DFT results

Task: estimate the GFN1-xTB (tight binding) result for WZ aluminum arsenide.
Answer: Hill shear modulus 27.42 GPa, modulus of elasticity (Hill average) 72.42 GPa, elastic modulus C11 106.1 GPa, elastic modulus C12 54.30 GPa, elastic modulus C13 37.62 GPa and elastic modulus C33 134.2 GPa
When AlAs (F-43m) is measured, the shear modulus is 44 GPa and the Young's modulus is 116 GPa.

Task: estimate the PET-OMat-S+D3(BJ) (machine-learned potential) result for hexagonal yttrium oxide (#164).
Answer: Hill shear modulus 47.40 GPa, modulus of elasticity (Hill average) 128.3 GPa, elastic modulus C11 252.8 GPa, elastic modulus C12 144.7 GPa, elastic modulus C13 100.7 GPa and elastic modulus C33 166.6 GPa
Experimentally, Y2O3 (Ia-3) has a shear modulus of 67 GPa and a Young's modulus of 170 GPa (ceramic).

Q: What does MACE-MPA-0+D3(BJ) (machine-learned potential) give for W2S3Te (Imm2)?
A: The Hill shear modulus is 31.60 GPa, the modulus of elasticity (Hill average) is 80.21 GPa and the ν_VRH is 0.269.

Task: estimate the PET-OMat-S (machine-learned potential) result for ZnSnAs2 (I-42d) (on the lattice of ZnGeAs2).
Answer: Hill shear modulus 27.79 GPa, modulus of elasticity (Hill average) 75.36 GPa, elastic modulus C11 109.4 GPa, elastic modulus C12 74.98 GPa, elastic modulus C13 76.72 GPa and elastic modulus C33 106.9 GPa
Experimentally, unstrained ZnSnAs2 (I-42d) has a Young's modulus of 97.7 GPa.

Task: estimate the MACE-MPA-0 (machine-learned potential) result for LaMn2Li3 (P6/mmm) (remark: not the ground state).
Answer: Hill shear modulus 16.57 GPa, modulus of elasticity (Hill average) 42.91 GPa, elastic modulus C11 46.72 GPa, elastic modulus C12 29.98 GPa, elastic modulus C13 18.34 GPa and elastic modulus C33 93.43 GPa

Q: What does MACE-MPA-0 (machine-learned potential) give for La2ScGaO6 (Fm-3m)?
A: The Hill shear modulus is 43.40 GPa, the modulus of elasticity (Hill average) is 120.2 GPa, the elastic modulus C11 is 305.5 GPa, the elastic modulus C12 is 109.7 GPa, the elastic modulus C44 is 23.38 GPa and the ν_VRH is 0.386.

Task: estimate the SevenNet-l3i5 (machine-learned potential) result for Ta2TiCo9 (P-3m1).
Answer: Hill shear modulus 71.29 GPa, modulus of elasticity (Hill average) 192.2 GPa, elastic modulus C11 320.5 GPa, elastic modulus C12 161.6 GPa, elastic modulus C13 147.8 GPa and elastic modulus C33 337.6 GPa

Task: estimate the PET-OMat-S (machine-learned potential) result for Ag3Cu3Pb2 (Pmm2).
Answer: Hill shear modulus 11.06 GPa, modulus of elasticity (Hill average) 31.16 GPa, ν_VRH 0.408, aggregate compressional wave velocity VP 2.641 km/s, vt (polycrystal) 1.039 km/s and θD from elastic constants 131.8 K

Q: What does PBE give for diamond-cubic germanium (#227) (under an applied pressure of 3 GPa)?
A: The Hill shear modulus is 47.80 GPa, the modulus of elasticity (Hill average) is 117.5 GPa, the elastic modulus C11 is 118.4 GPa, the elastic modulus C12 is 49.24 GPa, the elastic modulus C44 is 59.37 GPa and the ν_VRH is 0.229.
Experimentally, Ge (Fd-3m) at ambient pressure has a shear modulus of 54.8 GPa, a Young's modulus of 131.9 GPa (298 K), a C11 of 128.53 GPa (single crystal, 293 K, high purity) and a C12 of 48 GPa (single crystal, 300 K). Experimentally, Ge (diamond cubic, Fd-3m) has a C44 of 66.8 GPa (single crystal, 298 K, n-type, 45 ohm cm). Experimentally, Ge (diamond, Fd-3m) at ambient pressure has a Poisson's ratio of 0.27 (300 K).

Q: What does PBEsol give for Cd1 Mo1 O6 Si1 (#149)?
A: The Hill shear modulus is 53.75 GPa, the modulus of elasticity (Hill average) is 143.0 GPa, the elastic modulus C11 is 298.5 GPa, the elastic modulus C12 is 163.0 GPa and the elastic modulus C13 is 78.51 GPa.

Task: estimate the SevenNet-0 (machine-learned potential) result for Hf2 Nb1 O8 Ti1 (#1).
Answer: Hill shear modulus 74.59 GPa, modulus of elasticity (Hill average) 192.6 GPa, ν_VRH 0.291, aggregate compressional wave velocity VP 5.708 km/s, vt (polycrystal) 3.099 km/s and θD from elastic constants 460.8 K

Task: estimate the r²SCAN result for Pb1 Si7 (#6).
Answer: Hill shear modulus 52.38 GPa, modulus of elasticity (Hill average) 129.4 GPa, ν_VRH 0.236, aggregate compressional wave velocity VP 6.321 km/s, vt (polycrystal) 3.717 km/s and θD from elastic constants 437.0 K

Q: What does SevenNet-l3i5 (machine-learned potential) give for Ge1 Hf2 Mg4 N8 Si1 (#1)?
A: The Hill shear modulus is 60.18 GPa, the modulus of elasticity (Hill average) is 158.0 GPa, the ν_VRH is 0.313, the aggregate compressional wave velocity VP is 6.437 km/s, the vt (polycrystal) is 3.359 km/s and the θD from elastic constants is 476.1 K.

Task: estimate the PET-MAD-S 1.6+D3(BJ) (machine-learned potential) result for Sc4YN5 (I4/mmm).
Answer: Hill shear modulus 158.3 GPa, modulus of elasticity (Hill average) 369.4 GPa, elastic modulus C11 392.8 GPa, elastic modulus C12 85.28 GPa, elastic modulus C13 76.32 GPa and elastic modulus C33 401.2 GPa

Task: estimate the MACE-MPA-0 (machine-learned potential) result for Mg3 O5 Zn2 (#166).
Answer: Hill shear modulus 81.28 GPa, modulus of elasticity (Hill average) 208.4 GPa, elastic modulus C11 292.1 GPa, elastic modulus C12 98.63 GPa, elastic modulus C13 85.76 GPa and elastic modulus C33 309.6 GPa

Task: estimate the GFN1-xTB (tight binding) result for As1 In4 P3 (#9).
Answer: Hill shear modulus 22.65 GPa, modulus of elasticity (Hill average) 60.76 GPa, maximum phonon frequency at Γ (simulation cell) 341.8 cm-1 and energy difference ΔE with respect to the Cm arrangement having 42% dissimilar-atom pairs -0.833 meV atom⁻¹